Computed values

wurtzite AlN co-doped with Zn (4.17% of cation sites) and V (2.08% of cation sites), stress-free, one quasi-random Al45Zn2VN48 cell, uniform polarization reversal through the layered hexagonal structure
functional: DFT-LDA
remark: the same calculation in r2SCAN+rVV10 missed its lab check; real films switch at far lower fields
intrinsic coercive field from the maximum slope of the switching path, forward: 26.0 MV/cm
intrinsic coercive field from max. dE/dP along the path, backward switching: 26.0 MV/cm

polar orthorhombic (Pca21) HfO2 with Sn on 18.8% of the cation sites, stress-free, one quasi-random Hf26Sn6O64 cell, uniform polarization reversal with oxygen crossing the cation planes, through Pbcm
functional: r2SCAN meta-GGA
remark: the same calculation in r2SCAN+rVV10 missed its lab check; real films switch at far lower fields
intrinsic coercive field from the maximum slope of the switching path, forward: 17.3 MV/cm
intrinsic coercive field from max. dE/dP along the path, backward switching: 17.0 MV/cm

polar orthorhombic (Pca21) HfO2 with Ba on 3.12% of the cation sites and compensating vacancies on 1.56% of the O sites, (001) film at -3% biaxial strain, one quasi-random Hf31BaO63 cell, uniform polarization reversal through the tetragonal structure
functional: r2SCAN+rVV10
remark: this method missed its lab check; real films switch at far lower fields
intrinsic coercive field from the maximum slope of the switching path, forward: 20.0 MV/cm
intrinsic coercive field from max. dE/dP along the path, backward switching: 10.9 MV/cm

w-Al0.75Sc0.25N:In with In at 2.08% of cation sites, stress-free, one quasi-random Al35Sc12InN48 cell, uniform polarization reversal through the layered hexagonal structure
functional: r2SCAN+rVV10
remark: this method missed its lab check; real films switch at far lower fields
intrinsic coercive field from the maximum slope of the switching path, forward: 18.3 MV/cm
intrinsic coercive field from max. dE/dP along the path, backward switching: 17.2 MV/cm

w-GaN:Sc with Sc at 41.7% of cation sites, stress-free, one quasi-random Ga28Sc20N48 cell, uniform polarization reversal through the layered hexagonal structure
functional: r2SCAN+rVV10
remark: this method missed its lab check; real films switch at far lower fields
intrinsic coercive field from the maximum slope of the switching path, forward: 13.3 MV/cm
intrinsic coercive field from max. dE/dP along the path, backward switching: 13.4 MV/cm

O-deficient orthorhombic Pca2_1 ZrO2 with uncompensated vacancies on 1.56% of the O sites, stress-free, Zr32O63 cell, uniform polarization reversal through the tetragonal structure
functional: DFT (PBEsol)
remark: the same calculation in r2SCAN+rVV10 missed its lab check; real films switch at far lower fields
intrinsic coercive field from the maximum slope of the switching path, forward: 10.7 MV/cm
intrinsic coercive field from max. dE/dP along the path, backward switching: 11.0 MV/cm

Pca2₁ Hf0.5Zr0.5O2 with 3.12% Ca on cation sites, compensated by vacancies on 1.56% of O sites, stress-free, one quasi-random Zr16Hf15CaO63 cell, uniform polarization reversal with oxygen crossing the cation planes, through Pbcm
functional: r2SCAN+rVV10
remark: this method missed its lab check; real films switch at far lower fields
intrinsic coercive field from the maximum slope of the switching path, forward: 16.6 MV/cm
intrinsic coercive field from max. dE/dP along the path, backward switching: 16.6 MV/cm

w-GaN:Er with Er at 4.17% of cation sites, stress-free, one quasi-random Ga46Er2N48 cell, uniform polarization reversal through the layered hexagonal structure
functional: r2SCAN+rVV10
remark: this method missed its lab check; real films switch at far lower fields
intrinsic coercive field from the maximum slope of the switching path, forward: 38.8 MV/cm
intrinsic coercive field from max. dE/dP along the path, backward switching: 38.8 MV/cm

wurtzite AlN with Zn on 8.33% of the cation sites and Hf on 8.33% of the cation sites, stress-free, one quasi-random Al40Zn4Hf4N48 cell, uniform polarization reversal through the layered hexagonal structure
functional: r2SCAN meta-GGA
remark: the same calculation in r2SCAN+rVV10 missed its lab check; real films switch at far lower fields
intrinsic coercive field from the maximum slope of the switching path, forward: 25.6 MV/cm
intrinsic coercive field from max. dE/dP along the path, backward switching: 25.2 MV/cm

Pca2₁ Hf0.5Zr0.5O2 with 3.12% Mg on cation sites, compensated by vacancies on 1.56% of O sites, (111) film at +2% biaxial strain, one quasi-random Zr16Hf15MgO63 cell, uniform polarization reversal with oxygen crossing the cation planes, through Pbcm
functional: r2SCAN meta-GGA
remark: the same calculation in r2SCAN+rVV10 missed its lab check; real films switch at far lower fields
intrinsic coercive field from the maximum slope of the switching path, forward: 17.5 MV/cm
intrinsic coercive field from max. dE/dP along the path, backward switching: 16.6 MV/cm

polar orthorhombic (Pca21) Hf0.5Zr0.5O2 with La on 6.25% of the cation sites, Ti on 3.12% of the cation sites and compensating vacancies on 1.56% of the O sites, stress-free, one quasi-random Zr15Hf14La2TiO63 cell, uniform polarization reversal through the tetragonal structure
functional: DFT (PBEsol)
remark: the same calculation in r2SCAN+rVV10 missed its lab check; real films switch at far lower fields
intrinsic coercive field from the maximum slope of the switching path, forward: 10.8 MV/cm
intrinsic coercive field from max. dE/dP along the path, backward switching: 6.4 MV/cm

polar orthorhombic (Pca21) ZrO2 with In on 6.25% of the cation sites and Ta on 6.25% of the cation sites, stress-free, one quasi-random Zr28In2Ta2O64 cell, uniform polarization reversal through the tetragonal structure
functional: r2SCAN+rVV10
remark: this method missed its lab check; real films switch at far lower fields
intrinsic coercive field from the maximum slope of the switching path, forward: 10.0 MV/cm
intrinsic coercive field from max. dE/dP along the path, backward switching: 11.4 MV/cm

wurtzite AlN in which Hf replaces 8.33% of the cations and C replaces 8.33% of the anions, stress-free, one quasi-random Al44Hf4C4N44 cell, uniform polarization reversal through the layered hexagonal structure
functional: DFT-LDA
remark: the same calculation in r2SCAN+rVV10 missed its lab check; real films switch at far lower fields
intrinsic coercive field from the maximum slope of the switching path, forward: 22.9 MV/cm
intrinsic coercive field from max. dE/dP along the path, backward switching: 20.2 MV/cm

polar orthorhombic Hf0.5Zr0.5O2 (space group 29) with a cation-site Ge fraction of 6.25%, (001) film at -3% biaxial strain, one quasi-random Hf15Zr15Ge2O64 cell, uniform polarization reversal through the tetragonal structure
functional: r2SCAN meta-GGA
remark: the same calculation in r2SCAN+rVV10 missed its lab check; real films switch at far lower fields
intrinsic coercive field from the maximum slope of the switching path, forward: 14.0 MV/cm
intrinsic coercive field from max. dE/dP along the path, backward switching: 14.2 MV/cm

ZrO2 (polar orthorhombic, No. 29) doped with Al on 12.5% of cation sites and F on 6.25% of anion sites, stress-free, one quasi-random Zr28Al4O60F4 cell, uniform polarization reversal through the tetragonal structure
functional: DFT-LDA
remark: the same calculation in r2SCAN+rVV10 missed its lab check; the polar phase is strongly distorted; a more distorted form of the stress-free polar phase is lower; real films switch at far lower fields
intrinsic coercive field from the maximum slope of the switching path, forward: 11.8 MV/cm
intrinsic coercive field from max. dE/dP along the path, backward switching: 9.0 MV/cm

Pca2₁ Hf0.5Zr0.5O2 with 6.25% Sm on cation sites, compensated by vacancies on 1.56% of O sites, stress-free, one quasi-random Hf15Zr15Sm2O63 cell, uniform polarization reversal with the polar and spacer layers swapping roles
functional: r2SCAN meta-GGA
remark: the same calculation in r2SCAN+rVV10 missed its lab check; real films switch at far lower fields
intrinsic coercive field from the maximum slope of the switching path, forward: 10.8 MV/cm
intrinsic coercive field from max. dE/dP along the path, backward switching: 7.3 MV/cm

polar orthorhombic Hf0.5Zr0.5O2 (space group 29) with a cation-site Ce fraction of 6.25%, (001) film at 0% biaxial strain, one quasi-random Hf15Zr15Ce2O64 cell, uniform polarization reversal through the tetragonal structure
functional: r2SCAN+rVV10
remark: this method missed its lab check; real films switch at far lower fields
intrinsic coercive field from the maximum slope of the switching path, forward: 12.2 MV/cm
intrinsic coercive field from max. dE/dP along the path, backward switching: 11.8 MV/cm

polar orthorhombic ZrO2 (space group Pca2₁), (111) film at +2% biaxial strain, uniform polarization reversal through the tetragonal structure
functional: DFT (PBEsol)
remark: the same calculation in r2SCAN+rVV10 missed its lab check; real films switch at far lower fields
intrinsic coercive field from the maximum slope of the switching path, forward: 8.2 MV/cm
intrinsic coercive field from max. dE/dP along the path, backward switching: 8.2 MV/cm

polar orthorhombic (Pca21) Hf0.5Zr0.5O2, (111) film at +2% biaxial strain, one quasi-random Hf16Zr16O64 cell, uniform polarization reversal through the tetragonal structure
functional: DFT (PBEsol)
remark: the same calculation in r2SCAN+rVV10 missed its lab check; real films switch at far lower fields
intrinsic coercive field from the maximum slope of the switching path, forward: 11.0 MV/cm
intrinsic coercive field from max. dE/dP along the path, backward switching: 10.6 MV/cm

wurtzite AlN with Sc on 25% of the cation sites, (0001) film at -3% biaxial strain, one quasi-random Al36Sc12N48 cell, uniform polarization reversal through the layered hexagonal structure
functional: DFT (PBEsol)
remark: the same calculation in r2SCAN+rVV10 missed its lab check; real films switch at far lower fields
intrinsic coercive field from the maximum slope of the switching path, forward: 37.6 MV/cm
intrinsic coercive field from max. dE/dP along the path, backward switching: 37.5 MV/cm

Ce-doped o-HfO2 (Pca2₁) at 6.25% of the cation sites, with the dopants layered in successive adjacent cation planes perpendicular to b, stress-free, Hf30Ce2O64 cell, uniform polarization reversal through the tetragonal structure
functional: r2SCAN meta-GGA
remark: the same calculation in r2SCAN+rVV10 missed its lab check; real films switch at far lower fields
intrinsic coercive field from the maximum slope of the switching path, forward: 17.6 MV/cm
intrinsic coercive field from max. dE/dP along the path, backward switching: 17.7 MV/cm

polar orthorhombic Hf0.5Zr0.5O2 (space group 29) with a cation-site Ti fraction of 6.25%, (001) film at -2% biaxial strain, one quasi-random Hf15Zr15Ti2O64 cell, uniform polarization reversal with the polar and spacer layers swapping roles
functional: r2SCAN meta-GGA
remark: the same calculation in r2SCAN+rVV10 missed its lab check; real films switch at far lower fields
intrinsic coercive field from the maximum slope of the switching path, forward: 15.4 MV/cm
intrinsic coercive field from max. dE/dP along the path, backward switching: 15.6 MV/cm

strontium-substituted ZrO2 in the ferroelectric o-phase (Pca21) with a cation doping level of 6.25%, a compensating vacancy concentration of 3.12% of O sites and sequential dopant filling of adjacent (001) cation layers, stress-free, Zr30Sr2O62 cell, uniform polarization reversal with oxygen crossing the cation planes, through Pbcm
functional: DFT-LDA
remark: the same calculation in r2SCAN+rVV10 missed its lab check; real films switch at far lower fields
intrinsic coercive field from the maximum slope of the switching path, forward: 16.4 MV/cm
intrinsic coercive field from max. dE/dP along the path, backward switching: 16.5 MV/cm

Pca2₁ Hf0.5Zr0.5O2 with 6.25% Y on cation sites, compensated by vacancies on 1.56% of O sites, (111) film at -2% biaxial strain, one quasi-random Hf15Zr15Y2O63 cell, uniform polarization reversal through the tetragonal structure
functional: DFT-LDA
remark: the same calculation in r2SCAN+rVV10 missed its lab check; real films switch at far lower fields
intrinsic coercive field from the maximum slope of the switching path, forward: 8.1 MV/cm
intrinsic coercive field from max. dE/dP along the path, backward switching: 6.8 MV/cm